Calculated properties

gaseous StBu, name: tert-butanethiyl radical
functional: CCSD(T)//ωB97X-D3(BJ)
electron affinity (adiabatic): 2.07 eV

gaseous HfCl(NH2)3, name: triamidochlorohafnium
functional: B2GP-PLYP-D3(BJ)//ωB97X-D3(BJ)
remark: not checked against measurements; the ion is at best metastable; a dipole-bound anion wouldn't show in this basis
electron affinity (adiabatic): -0.36 eV

gaseous MoCp2(OH)2, name: bis(cyclopentadienyl)dihydroxomolybdenum
functional: B2GP-PLYP-D3(BJ)//ωB97X-D3(BJ)
remark: not checked against measurements; a ground state's spin is unsure
adiabatic EA with rearrangement of the anion: 0.34 eV
anion vertical detachment energy (after anion rearrangement): 1.96 eV

gaseous Cu(acac)(NH3), name: (acetylacetonato)(ammine)copper
functional: ωB97M-V//ωB97X-D3(BJ)
remark: not checked against measurements; the ion is at best metastable; a dipole-bound anion wouldn't show in this basis
adiabatic electron affinity (anion is a weakly bound complex of fragments): -0.59 eV

gaseous Ni(NH2), name: amidonickel
functional: CCSD(T)//ωB97X-D3(BJ)
remark: not checked against measurements; spin-contaminated; a ground state's spin is unsure; an electronic state is unsure
electron affinity (adiabatic): 0.69 eV

gaseous Nb(SH), name: (sulfanyl)niobium
functional: CCSD(T)//ωB97X-D3(BJ)
remark: not checked against measurements; a ground state's spin is unsure; spin-contaminated
electron affinity (adiabatic): 1.05 eV
VDE (anion): 1.07 eV

gaseous CHF2CF2CH2F, name: 1,1,2,2,3-pentafluoropropane
functional: B2GP-PLYP-D3(BJ)//ωB97X-D3(BJ)
remark: not checked against measurements; the ion is at best metastable
adiabatic electron affinity (anion is a weakly bound complex of fragments): 0.08 eV

gaseous SiF3(NH2), name: aminotrifluorosilane
functional: r2SCAN-D4//ωB97X-D3(BJ)
remark: not checked against measurements; the ion is at best metastable; a dipole-bound anion wouldn't show in this basis
electron affinity (adiabatic): -0.65 eV